crystal  space group  case  observed  theory  calculated band gap [eV]
L12 ZrPt3  Pm-3m  -  -  r2SCAN+rVV10  0.00
SnO (stannous oxide)  Pmn2<sub>1</sub>  sheared by +1.2% between the [100] and [001] axes  unstrained SnO (P4/nmm): band gap 0.7 eV (indirect, approximate)  HSE06  2.08
GaIn<sub>2</sub>Na<sub>3</sub>O<sub>6</sub>  P-31m  +2% uniaxial strain parallel to [0001]  -  evGW0@r2SCAN  4.09
CuNiTiSi<sub>2</sub>  I-4m2  -  -  LDA  0.00
CdPb2Zn2Se5  R3m  -  -  GGA-PBEsol  0.74
Si<sub>11</sub>C  P3m1  -  -  r2SCAN+SOC  0.00
CuAlSe2  P3m1  -  CuAlSe2 (chalcopyrite, I-42d): band gap 2.71 eV  HSE06  0.16
Sn<sub>7</sub>Ge  Cm  -  -  r2SCAN+SOC  0.00